Crystal  Symmetry  System  Theory  Remark  Result
tungsten  Im-3m, #229  (110) biaxial tension, equal in-plane strains, zero out-of-plane normal stress  RPBE  not checked against measurements; in r2SCAN an instability sets in before the peak  theoretical biaxial strength at the first true-stress peak 27.5 GPa; biaxial engineering strain at peak stress 10.8 %
diamond cubic silicon  -  boron on a lattice site adjacent to interstitial iron, charge +1, spin 2, about Cs symmetry, nucleus: Si with 1 B at 2.14 Å, 3 Si at 2.37 to 2.45 Å and 1 Fe at 2.64 Å, 2.64 Å from the atom with the most spin  HSE06  -  net spin within the atom's Voronoi cell 0.015 electrons; s contribution to the site's PAW-sphere spin magnetisation 0.002 electrons; local p-channel spin population (PAW-sphere projection) 0.004 electrons; d-orbital spin population in the atom's PAW sphere 0.003 electrons
glassy InGaZnO4  -  O atom (bonded to 2 In and 1 Ga at 1.93 to 2.20 Å), quenched structure 4, no defects  HSE06 on r²SCAN geometries  such values missed their lab check; a learned potential made the glass  ¹⁷O C_Q 4.65 MHz
amorphous Al2O3 surface with OH at an areal density of 7.2 nm⁻²  -  C atom (bonded to 2 H, C and S) of intact adsorbed EtSH, adsorbed at an areal density of 0.90/nm²  r²SCAN on r²SCAN+rVV10 geometries  one small patch, and a learned potential made the glass; the surface is metastable, as it has a lower form  net Bader charge of the carbon atom in the ground state -0.02 e; q_Bader(C) with the core hole (hole charge included) -1.07 e; ΔN_Bader of the adsorbate (core-hole state minus ground state, overestimates charge transfer) 0.11
Na + Ti system (two neutral atoms in free space)  -  most stable electronic state found  scalar-relativistic r²SCAN  -  energy of the second-lowest electron configuration found relative to the lowest at r = 0.125 Å 0.64 eV; energy of the second-lowest electron configuration found relative to the lowest at r = 0.15 Å 0.06 eV; energy of the second-lowest electron configuration found relative to the lowest at r = 0.2 Å 0.48 eV; energy of the second-lowest electron configuration found relative to the lowest at r = 0.25 Å 0.11 eV; energy of the second-lowest electron configuration found relative to the lowest at r = 0.3 Å 0.30 eV; energy of the second-lowest electron configuration found relative to the lowest at r = 0.35 Å 0.63 eV
reaction In(NCO)3⁺(g) → In(NCO)2⁺(g) + NCO(g)  -  -  ωB97M-V//ωB97X-D3(BJ)  not checked against measurements  dissociation energy D_0 1.17 eV
β-silicon nitride  -  substitutional carbon impurity at the silicon site adjacent to a substitutional germanium impurity at the silicon site, charge -2, C1 symmetry, atom: the defect's C, with 3 N and 1 Si as neighbours  r2SCAN  further local modes may be missing  Einstein frequency along the stiffest axis (all other atoms fixed) 844 cm-1; middle principal Einstein frequency of the atom with the rest of the lattice held fixed 812 cm-1; Einstein wavenumber along the softest principal axis (all other atoms fixed) 671 cm-1
wurtzite ZnO with Be on 25% of the cation sites  -  (0001) film at -2% biaxial strain, one quasi-random Zn36Be12O48 cell  r²SCAN+rVV10  not checked against measurements; linear only in small strains  open-circuit LA velocity along c, vL^D 7.08 km s⁻¹
a single Ir adatom at a close-packed step of Mo(110)  -  -  r²SCAN+rVV10  this method missed its lab check on barriers; the slab's magnetism may be an artefact  upper-terrace diffusion barrier (hopping) 0.865 eV; Ed for hopping along the lower side of the step edge 0.688 eV; Ea for step descent by hopping (initial state at the upper step edge) 1.202 eV; Schwoebel barrier for hopping over the step edge (descent saddle less terrace saddle) 0.640 eV; activation energy for step descent via the exchange mechanism, starting at the upper edge 0.907 eV; Ehrlich–Schwoebel barrier for exchange (step-descent saddle energy minus terrace saddle energy) 0.344 eV
4H-silicon carbide  -  silicon-site vacancy, cubic-like Si lattice site (k), N↑ − N↓ = 3 at charge -1 and 2 at charge -2 (moments in μB), local-minimum but not lowest-energy structure at charge -1  DD-r²SCAN  such values missed their lab check  relaxation energy in charge state -1, from the equilibrium geometry of charge state -2 0.36 eV; Huang–Rhys factor in charge state -1, starting from the geometry of charge state -2 5.1; effective phonon frequency ħΩ for charge state -1 in the -1/-2 configuration coordinate diagram 62 meV; relaxation energy in charge state -2, from the equilibrium geometry of charge state -1 0.35 eV; Huang–Rhys factor in charge state -2, starting from the geometry of charge state -1 4.6; effective phonon frequency ħΩ for charge state -2 in the -1/-2 configuration coordinate diagram 67 meV
clean TiN(100)  -  reaction MoCp2H2 → MoH2(C5H5)* + C5H5* (MoCp2H2 = bis(cyclopentadienyl)dihydridomolybdenum) at a full inhibitor layer of bis(dimethylamino)dimethylsilane (bound by SiMe2(NMe2)2 → SiC4H12N* + C2H6N*; 1.1 per nm²), less one molecule per cell,, 1.78 nm² supercell, gas pressure 10 Pa  transition-state theory on optB88-vdW//r²SCAN+rVV10  not checked against measurements; a spectator ligand has slipped on or left its metal; an unconfirmed saddle; its electronic state is in doubt; with estimated vibrations  log10 of the net rate per site in s⁻¹ at 150 °C, ignoring competing reactions -5.2; log10 of the net rate per site in s⁻¹ at 250 °C, ignoring competing reactions -1.7; log10 of the net rate per site in s⁻¹ at 350 °C, ignoring competing reactions 0.6
F dopant at the O site of amorphous In-Ga-O with cation ratio In:Ga = 2:1  -  on a host O site, original nearest neighbours Ga (1.86 Å), Ga (1.94 Å) and In (2.26 Å)  DD-PBE0  a learned potential made the glass; not checked against measurements; one site in one model  reaction energy Er for occupying the vacant O site from ½F2 (charge state going from 0 to +1, electron chemical potential at the CBM, negative if downhill) -4.90 eV; reaction energy Er for occupying the vacant O site from ½F2 (charge state going from +2 to +1, electron chemical potential at the CBM, negative if downhill) -3.92 eV
a-InGaZnO (In:Ga:Zn = 2:3:1)  -  hydroxyl's O at interstitial H (charge -1; with two electrons trapped on metals)  LAK on r²SCAN geometries  such values missed their lab check; a learned potential made the glass; some sites may ionize in a larger cell; some sites include a lasting rearrangement of the glass; most sites are probably less stable than at charge +1  site-averaged magnitude of C_Q for ¹⁷O (8 sites) 5.46 MHz; ¹⁷O C_Q magnitude (min of 8 sites) 4.97 MHz; 8-site maximum of the magnitude of C_Q = eQV_zz/h for O-17 6.69 MHz; standard deviation (1σ) of the magnitude of the ¹⁷O quadrupolar coupling constant C_Q over 8 sites 0.58 MHz
complex formed between HfCl4 and Si(NH2)(OSiH3)3 in the gas phase before they react to yield Hf(NH2)Cl3 and SiCl(OSiH3)3  -  singlet; second reactant: a molecular model of an amino group on oxide; surface modeled: silicon oxynitride  r²SCAN-D4//ωB97X-D3(BJ)  not checked against measurements  H_rel (298 K, separated reactants as zero) -108.5 kJ mol⁻¹
w-aluminum nitride  -  substitutional silicon impurity at the nitrogen site, defects of charge -1, no scattering by free electrons or holes, mean over crystal directions  HSE06 (partly with r²SCAN force constants) + T-matrix and Boltzmann transport  the same calculation in r2SCAN missed its lab check on dopants that give free carriers; the defect's scattering is probably a little low; the change in the bonds probably reaches beyond the atoms calculated  threshold defect concentration (10% decrease in lattice thermal conductivity κ_lat, 300 K) 3.8e+18 per cm³; threshold defect concentration (50% decrease in lattice thermal conductivity κ_lat, 300 K) 6.2e+19 per cm³
ZrOI⁺ formation from gas-phase ZrOI2 (e⁻ + ZrOI2 → ZrOI⁺ + I + 2e⁻)  -  -  ωB97M-V//ωB97X-D3(BJ)  not checked against measurements; includes a large, rough spin-orbit shift  thermodynamic energy threshold E_thr at 0 K 10.64 eV
bare Ru(0001) surface  -  reaction SiH2(NEt2)2 → SiH2(NEt2)2* (between the inhibitors; SiH2(NEt2)2 = bis(diethylamino)silane) at a full inhibitor layer of (dimethylamino)trimethylsilane (bound by SiMe3(NMe2) → SiC5H14N* + ½ H2; 1.9 per nm²), 1.57 nm² supercell, gas pressure 10 Pa  transition-state theory on rev-vdW-DF2//r²SCAN+rVV10  not checked against measurements; from a constrained structure, not a true saddle; the inhibitors move aside, over an unknown barrier; the top may be a constrained point on the way into the layer; with estimated vibrations  lg(k/s⁻¹) for the reaction starting from the adsorbed state, 250 °C 5.0
gaseous MoCpCl  -  name: chloro(cyclopentadienyl)molybdenum  CCSD(T)//ωB97X-D3(BJ)  not checked against measurements  vertical IP 6.81 eV; adiabatic ionisation potential (AIP) 6.62 eV; EA (vertical) 0.96 eV; adiabatic electron affinity 1.02 eV; vertical detachment energy of the anion 1.00 eV
a-HfO2 slab with 6.7 surface OH per nm²  -  reaction OH* + HexSH → C6H13S* + H2O (HexSH = hexanethiol), 1.19 nm² supercell, gas pressure 10 Pa  transition-state theory on HSE06-D3(BJ)//r²SCAN+rVV10  r2SCAN+rVV10 missed its lab check on sticking probabilities; a higher saddle may lie on the way; an approximate top, which may be no true saddle; one patch of a glass that a learned potential made  log10 of the net rate per site in s⁻¹ at 150 °C, ignoring competing reactions 4.4; log10 of the net rate per site in s⁻¹ at 250 °C, ignoring competing reactions 4.3; log10 of the net rate per site in s⁻¹ at 350 °C, ignoring competing reactions 4.3; log10 of the net rate per site in s⁻¹ at 450 °C, ignoring competing reactions 4.2
ZrBi  Cmcm, #63  r²SCAN geometry, a < b < c setting  PBEsol + Boltzmann transport with a constant relaxation time  the same calculation in r2SCAN missed its lab check on Hall coefficients for a constant mean free path  ordinary Hall coefficient for B ∥ a and ωcτ ≪ 1 at 295 K (RH < 0 for electrons) -7.59 ×10⁻¹⁰ m³/C; weak-field ordinary Hall coefficient at 295 K with the magnetic field along the b axis 7.27 ×10⁻¹⁰ m³/C; low-field ordinary Hall coeff. (295 K, B ∥ c, n-type negative) 0.010 ×10⁻¹⁰ m³/C; ordinary Hall coefficient R0 in the weak-field limit at 295 K, averaged over directions (negative for electron-like carriers) -0.103 ×10⁻¹⁰ m³/C
the gas-phase dissociation Al(OAc) → Al + OAc  -  -  r²SCAN-D4//ωB97X-D3(BJ)  not checked against measurements  bond strength (BDE, 0 K) 4.98 eV
reaction ScCp2Cl* + Al(N(CH3)2)2* → ScCp2* + Al(N(CH3)2)2Cl* on Al/Sc-terminated Al3Sc(111)  -  -  rev-vdW-DF2  this method puts whole depositions too far uphill  ΔE_rxn (species adsorbed separately) -0.08 eV
Cs + Re system (two neutral atoms in free space)  -  lowest-energy electronic solution found, interaction potential in units of the bare nucleus–nucleus Coulomb energy  scalar-relativistic r²SCAN  not checked against measurements  screening function at r = 0.9 Å 0.00773; screening function at r = 1 Å 0.00547; screening function at r = 1.1 Å 0.00389
amorphous In-Ga-Zn oxide (In:Ga:Zn = 1:1:4)  -  O atom (bonded to 1 In, 1 Ga and 1 Zn; 2.75 Å from the defect) at an O vacancy (charge 0; the missing O was bonded to 2 Ga and 1 Zn; nearest metals Ga at 1.4 Å, Ga at 1.6 Å, Zn at 1.7 Å, Ga at 3.1 Å and Ga at 3.5 Å)  LAK on r²SCAN geometries  such values missed their lab check; a learned potential made the glass  ¹⁷O C_Q 4.47 MHz